DFT results

compound & theory & density of states within about 0.2 eV of the Fermi level [states/eV per atom] & mean Fermi velocity [10⁵ m/s] & spin polarisation near the Fermi level [%] & largest spin moment on one atom [μB] \\
\hline
L21 TaCo2Ga & LDA & 0.905 & 2.144 & -10.59 & 0.670 \\